DFT results

We ran r2SCAN+U+rVV10 on Cr1 F1 O1 (Pmmn) and found that its volume is 10.7 Å³/atom.

We ran DFT-r2SCAN on P1 Sn1 Ti2 (R3m) and found that its volume is 18.0 Å³/atom.

When Cu1 Ge2 Mg1 O6 (C2/c) is calculated with r2SCAN+U, the volume is 11.0 Å³/atom.

We ran r2SCAN+U+rVV10 on Cl4 K1 V1 (I41/amd) and found that its volume is 31.6 Å³/atom.